{"compound": "PdNi4In", "space_group": "#216", "system": "lead substitutional on indium, 1 out of 4", "method": "MS-B86bl", "remark": "doubtful: it includes the strain energy of another functional's geometry", "substitution energy [eV]": 1.13}
{"compound": "SrCuF4", "space_group": "#140", "system": "neutral copper vacancy, supercell of 24 atoms", "method": "HLE17", "total magnetization of the cell [μB]": 3, "maximum site-projected spin moment [μB]": 0.988}
{"compound": "O1-NiO2", "system": "magnesium substitutional on nickel, 1 out of 9", "method": "r2SCAN+D3(BJ)", "computed width of the largest electronic gap close to EF [eV]": 0.642, "computed energy gap between occupied and unoccupied states [eV]": 0.000}
{"compound": "CaTiF6", "space_group": "#12", "system": "(100) slab, film 4.1 angstroms in thickness", "method": "HSE06", "IP [eV]": 10.55}
{"compound": "EuAu2Ge2", "space_group": "#139", "system": "(100) slab, film 6.6 angstroms in thickness", "method": "HSE06", "N(E) within ~0.2 eV of EF [states/eV per atom]": 0.468, "spin polarisation near the Fermi level [%]": -20.49, "maximum site-projected spin moment [μB]": 7.003}
{"compound": "Nb4Ru5Ir", "space_group": "#2", "system": "neutral niobium vacancy (12-fold site), pure-element reservoirs, 30-atom supercell", "method": "PET-OMAD-S (machine-learned potential)", "defect formation energy [eV]": 3.18}
{"compound": "SrSiO3", "space_group": "#2", "system": "sodium substitutional on strontium (site 3 of 3), 1 out of 6", "method": "r2SCAN+rVV10", "total magnetization of the cell [μB]": 1, "maximum site-projected spin moment [μB]": 0.197}
{"compound": "PtAg3", "space_group": "Pm-3m", "system": "Zn substituting for Pt, 1 in 8", "method": "LDA", "remark": "doubtful: it includes the strain energy of another functional's geometry", "substitution energy [eV]": -0.52}
{"compound": "ZrS2", "space_group": "#227", "system": "(001) slab, film 10.3 angstroms in thickness", "method": "r2SCAN+SOC", "remark": "doubtful: it includes the strain energy of another functional's geometry", "γ_surf [J m-2]": 0.55}
{"compound": "rock-salt CrN", "space_group": "Fm-3m", "system": "Si substituting for Cr, 1 in 16", "method": "HSE06", "remark": "not the ground state", "N(E) within ~0.4 eV of EF [states/eV per atom]": 0.070, "spin polarisation near the Fermi level [%]": -23.87, "maximum site-projected spin moment [μB]": 2.664}
{"compound": "Zn2CrAl3O8", "space_group": "R-3m", "system": "neutral Zn vacancy, 28-atom cell", "method": "HSE06", "remark": "doubtful", "computed width of the largest electronic gap close to EF [eV]": 1.401}
{"compound": "Sc6GeS5", "space_group": "#12", "method": "r²SCAN", "compression modulus [GPa]": 99}
{"compound": "Hf2NiAsP", "space_group": "#194", "system": "platinum substitutional on nickel, 1 out of 6", "method": "optB88-vdW", "N(E) within ~0.4 eV of EF [states/eV per atom]": 0.255}
{"compound": "La3MnGaS7", "space_group": "P63", "system": "neutral H interstitial, 24-atom cell", "method": "HSE06", "remark": "not the ground state", "computed width of the largest electronic gap close to EF [eV]": 1.974, "computed energy gap between occupied and unoccupied states [eV]": 0.132, "total magnetization of the cell [μB]": 9, "maximum site-projected spin moment [μB]": 4.307}
{"compound": "SrNiGa3", "space_group": "I4mm", "system": "(100) surface, 4.3 Å film", "method": "r²SCAN", "N(E) within ~0.2 eV of EF [states/eV per atom]": 0.667}
{"compound": "ilmenite-type LiNbO3", "space_group": "#148", "system": "gallium substitutional on lithium, 1 out of 8", "method": "r²SCAN", "substitution energy [eV]": 3.86}
{"compound": "rock-salt CaPo", "method": "PET-MAD-S 1.6 (machine-learned potential)", "Voigt–Reuss–Hill shear modulus [GPa]": 25.74, "Hill Young's modulus EH [GPa]": 62.97, "second-order elastic constant C11 [GPa]": 80.76, "second-order elastic constant C12 [GPa]": 16.51, "second-order elastic constant C44 [GPa]": 22.18, "Poisson's ratio from the Hill-averaged bulk and shear moduli": 0.223}
{"compound": "MgAg4Al2", "space_group": "#166", "system": "indium substitutional on magnesium, 1 out of 4", "method": "r2SCAN+SOC", "N(E) within ~0.4 eV of EF [states/eV per atom]": 0.288}
{"compound": "Fe2Pt4Pd3", "space_group": "#12", "system": "(100) slab, film 8.2 angstroms in thickness", "method": "GGA-PBEsol", "work function [eV]": 4.82}
{"compound": "Mn5Fe", "space_group": "#65", "method": "r²SCAN", "remark": "doubtful: it includes the strain energy of another functional's geometry", "formation energy from the elements [eV per atom]": 0.33}
{"compound": "CaMgLa2", "space_group": "P4/mmm", "system": "Zr substituting for Ca, 1 in 8", "method": "rMS-RPBEl", "remark": "doubtful: it includes the strain energy of another functional's geometry", "substitution energy [eV]": 1.07}
{"compound": "TiGeO4", "space_group": "#119", "system": "(100) slab, film 7.4 angstroms in thickness", "method": "HSE06", "γ_surf [J m-2]": 0.80}
{"compound": "Ga3AlSb4", "space_group": "Pm", "method": "HSE06", "computed width of the largest electronic gap close to EF [eV]": 0.763, "computed energy gap between occupied and unoccupied states [eV]": 0.763}
{"compound": "LaAuCuGa2", "space_group": "#129", "system": "(110) slab, film 6.5 angstroms in thickness", "method": "r2SCAN+rVV10", "γ_surf [J m-2]": 1.40}
{"compound": "Hf2CrRh", "space_group": "#123", "method": "r²SCAN", "cell volume per atom [Å3/atom]": 16.9}
{"compound": "Ti2CrRh", "space_group": "#123", "system": "(110) slab, film 10.6 angstroms in thickness", "method": "GGA-PBEsol", "γ_surf [J m-2]": 2.60}
{"compound": "UAsS", "space_group": "I4/mmm", "system": "neutral S vacancy, 30-atom cell", "method": "HSE06", "remark": "doubtful: the cells may be in different spin or electronic states, so their differences needn't come from the stated change", "N(E) within ~0.4 eV of EF [states/eV per atom]": 0.343, "spin polarisation near the Fermi level [%]": 43.51, "total magnetization of the cell [μB]": 25.88, "maximum site-projected spin moment [μB]": 2.413}
{"compound": "CrMo2Co5", "space_group": "Cmmm", "method": "SCAN+rVV10", "remark": "doubtful", "N(E) within ~0.4 eV of EF [states/eV per atom]": 0.660, "spin polarisation near the Fermi level [%]": 4.63, "maximum site-projected spin moment [μB]": 1.638}
{"compound": "ordered Mg2TiSi0.5Ge0.5N4", "space_group": "#6", "method": "MN15-L", "average electron effective mass [m_e]": 1.17}
{"compound": "RuFeP4", "space_group": "#10", "system": "(110) slab, film 9.7 angstroms in thickness", "method": "GGA-PBEsol", "work function [eV]": 4.99}
{"compound": "tetragonal BaTiO3", "space_group": "P4mm", "measured": "band gap 3.3 eV (perovskite, approximate)", "method": "AM05", "computed E_gap [eV]": 1.82}
{"compound": "Sr3Cu4Al2", "space_group": "#12", "system": "yttrium substitutional on strontium (15-fold site), 1 out of 9", "method": "r²SCAN", "cell parameter a [angstrom]": 11.12, "b-axis length [angstrom]": 4.334, "c-axis length [angstrom]": 8.497, "mean distance between the dopant and its 15 nearest neighbours [angstrom]": 3.420, "ΔV_atom/V_atom [%]": -2.505}